r2SCAN + Boltzmann transport with a constant relaxation time run on Zr2InN [P63/mmc], r2SCAN structure (remark: this method missed its lab check on Hall coefficients for a constant mean free path) finished: low-field Hall coefficient R_0 for H ∥ a at T = 295 K = -6.65 ×10⁻¹⁰ m³/C, ordinary Hall coefficient R_0 in the low-field limit (T = 295 K, H ∥ c, negative for electrons) = -5.30 ×10⁻¹⁰ m³/C, orientation-averaged normal Hall coefficient at 295 K (low field, negative for n-type conduction) = -6.20 ×10⁻¹⁰ m³/C
r2SCAN+SOC + Boltzmann transport with a constant mean free path run on YPd2Si (yttrium palladium silicide) [#62], r2SCAN-optimized geometry, lattice parameters a > b > c (remark: the same calculation in r2SCAN missed its lab check; so anisotropic that a polycrystal's value can lie far from the mean) finished: low-field Hall coefficient R_0 for H ∥ a at T = 295 K = -3.21 ×10⁻¹⁰ m³/C, weak-field ordinary Hall coefficient at 295 K with the magnetic field along the b axis = 2.74 ×10⁻¹⁰ m³/C, ordinary Hall coefficient R_0 in the low-field limit (T = 295 K, H ∥ c, negative for electrons) = -9.23 ×10⁻¹⁰ m³/C, orientation-averaged normal Hall coefficient at 295 K (low field, negative for n-type conduction) = -3.23 ×10⁻¹⁰ m³/C
HSE06 + Boltzmann transport with a constant relaxation time run on Zr-Be compound ZrBe2 [#191], DFT-r2SCAN optimised crystal structure (remark: the same calculation in r2SCAN missed its lab check on Hall coefficients for a constant mean free path; the lattice has imaginary phonons at 295 K in one or more functionals) finished: low-field Hall coefficient R_0 for H ∥ a at T = 295 K = 0.790 ×10⁻¹⁰ m³/C, ordinary Hall coefficient R_0 in the low-field limit (T = 295 K, H ∥ c, negative for electrons) = 4.13 ×10⁻¹⁰ m³/C, orientation-averaged normal Hall coefficient at 295 K (low field, negative for n-type conduction) = 1.90 ×10⁻¹⁰ m³/C
PBEsol + Boltzmann transport with a constant relaxation time run on Ni5Ge3 (nickel germanide) [#15], r2SCAN-optimized geometry, lattice parameters a > b > c (remark: the same calculation in r2SCAN missed its lab check on Hall coefficients for a constant mean free path) finished: orientation-averaged normal Hall coefficient at 295 K (low field, negative for n-type conduction) = 0.590 ×10⁻¹⁰ m³/C
LAK + Boltzmann transport with a constant mean free path run on ScAgGe [P-62m], r2SCAN structure (remark: the same calculation in r2SCAN missed its lab check; the mean Hall coefficient's sign depends on the scattering that is assumed; so anisotropic that a polycrystal's value can lie far from the mean) finished: low-field Hall coefficient R_0 for H ∥ a at T = 295 K = -43.1 ×10⁻¹⁰ m³/C, ordinary Hall coefficient R_0 in the low-field limit (T = 295 K, H ∥ c, negative for electrons) = 64.1 ×10⁻¹⁰ m³/C, orientation-averaged normal Hall coefficient at 295 K (low field, negative for n-type conduction) = -7.38 ×10⁻¹⁰ m³/C
HSE06 + Boltzmann transport with a constant mean free path run on La2H5 (lanthanum hydride) [#141], DFT-r2SCAN optimised crystal structure (remark: the same calculation in r2SCAN missed its lab check; the mean Hall coefficient's sign depends on the scattering that is assumed) finished: low-field Hall coefficient R_0 for H ∥ a at T = 295 K = -8.48 ×10⁻¹⁰ m³/C, ordinary Hall coefficient R_0 in the low-field limit (T = 295 K, H ∥ c, negative for electrons) = 26.1 ×10⁻¹⁰ m³/C, orientation-averaged normal Hall coefficient at 295 K (low field, negative for n-type conduction) = 3.06 ×10⁻¹⁰ m³/C
RPBE + Boltzmann transport with electron-phonon scattering run on CrB-type niobium monoboride, cell edges c, a, b in order of increasing length (remark: the same calculation in r2SCAN missed its lab check on Hall coefficients for a constant mean free path) finished: low-field Hall coefficient R_0 for H ∥ a at T = 295 K = -4.83 ×10⁻¹⁰ m³/C, weak-field ordinary Hall coefficient at 295 K with the magnetic field along the b axis = -2.92 ×10⁻¹⁰ m³/C, ordinary Hall coefficient R_0 in the low-field limit (T = 295 K, H ∥ c, negative for electrons) = -7.52 ×10⁻¹⁰ m³/C, orientation-averaged normal Hall coefficient at 295 K (low field, negative for n-type conduction) = -5.09 ×10⁻¹⁰ m³/C, μ_Hall (295 K, e-ph scattering only, from direction-averaged quantities) = 51 cm²/(V s)
HSE06 + Boltzmann transport with a constant relaxation time run on Ta2Si [I4/mcm], r2SCAN structure (remark: the same calculation in r2SCAN missed its lab check on Hall coefficients for a constant mean free path) finished: low-field Hall coefficient R_0 for H ∥ a at T = 295 K = -2.42 ×10⁻¹⁰ m³/C, ordinary Hall coefficient R_0 in the low-field limit (T = 295 K, H ∥ c, negative for electrons) = -8.31 ×10⁻¹⁰ m³/C, orientation-averaged normal Hall coefficient at 295 K (low field, negative for n-type conduction) = -4.38 ×10⁻¹⁰ m³/C
HSE06 + Boltzmann transport with a constant mean free path run on CaNi4B (calcium nickel boride) [#191], DFT-r2SCAN optimised crystal structure (remark: the same calculation in r2SCAN missed its lab check) finished: low-field Hall coefficient R_0 for H ∥ a at T = 295 K = -3.24 ×10⁻¹⁰ m³/C, ordinary Hall coefficient R_0 in the low-field limit (T = 295 K, H ∥ c, negative for electrons) = 3.59 ×10⁻¹⁰ m³/C, orientation-averaged normal Hall coefficient at 295 K (low field, negative for n-type conduction) = -0.960 ×10⁻¹⁰ m³/C
PBEsol + Boltzmann transport with a constant mean free path run on Zr3Cu4Si6 (zirconium copper silicide) [#139], DFT-r2SCAN optimised crystal structure (remark: the same calculation in r2SCAN missed its lab check; so anisotropic that a polycrystal's value can lie far from the mean) finished: low-field Hall coefficient R_0 for H ∥ a at T = 295 K = 2.11 ×10⁻¹⁰ m³/C, ordinary Hall coefficient R_0 in the low-field limit (T = 295 K, H ∥ c, negative for electrons) = 1.81 ×10⁻¹⁰ m³/C, orientation-averaged normal Hall coefficient at 295 K (low field, negative for n-type conduction) = 2.01 ×10⁻¹⁰ m³/C
PBEsol + Boltzmann transport with a constant mean free path run on CuBe [Pm-3m], r2SCAN structure (remark: the same calculation in r2SCAN missed its lab check) finished: normal Hall coefficient at 295 K (low field, negative for n-type conduction) = 0.452 ×10⁻¹⁰ m³/C
r2SCAN + Boltzmann transport with a constant relaxation time run on Sr4Bi3 [I-43d], r2SCAN structure (remark: this method missed its lab check on Hall coefficients for a constant mean free path; without dispersion, so weakly bound layers or chains may lie too far apart) finished: normal Hall coefficient at 295 K (low field, negative for n-type conduction) = 39.0 ×10⁻¹⁰ m³/C
LAK + Boltzmann transport with a constant mean free path run on LuPtAs (lutetium platinum arsenide) [#194], DFT-r2SCAN optimised crystal structure (remark: the same calculation in r2SCAN missed its lab check; so anisotropic that a polycrystal's value can lie far from the mean) finished: low-field Hall coefficient R_0 for H ∥ a at T = 295 K = -5.87 ×10⁻¹⁰ m³/C, ordinary Hall coefficient R_0 in the low-field limit (T = 295 K, H ∥ c, negative for electrons) = 26.1 ×10⁻¹⁰ m³/C, orientation-averaged normal Hall coefficient at 295 K (low field, negative for n-type conduction) = 4.78 ×10⁻¹⁰ m³/C
HSE06 + Boltzmann transport with a constant mean free path run on YCd3 [Fm-3m], r2SCAN structure (remark: the same calculation in r2SCAN missed its lab check) finished: normal Hall coefficient at 295 K (low field, negative for n-type conduction) = -4.23 ×10⁻¹⁰ m³/C
LAK + Boltzmann transport with a constant mean free path run on ZrTi2H4 [Fd-3m], r2SCAN structure (remark: the same calculation in r2SCAN missed its lab check; its Fermi surface is small, so slight doping could change this greatly) finished: normal Hall coefficient at 295 K (low field, negative for n-type conduction) = 86.0 ×10⁻¹⁰ m³/C
r2SCAN+SOC + Boltzmann transport with a constant mean free path run on Ba-Pd compound Ba2Pd [#62], r2SCAN-optimized geometry with lattice parameters b < a < c (remark: the same calculation in r2SCAN missed its lab check; so anisotropic that a polycrystal's value can lie far from the mean) finished: low-field Hall coefficient R_0 for H ∥ a at T = 295 K = 7.76 ×10⁻¹⁰ m³/C, weak-field ordinary Hall coefficient at 295 K with the magnetic field along the b axis = 7.12 ×10⁻¹⁰ m³/C, ordinary Hall coefficient R_0 in the low-field limit (T = 295 K, H ∥ c, negative for electrons) = 2.77 ×10⁻¹⁰ m³/C, orientation-averaged normal Hall coefficient at 295 K (low field, negative for n-type conduction) = 5.88 ×10⁻¹⁰ m³/C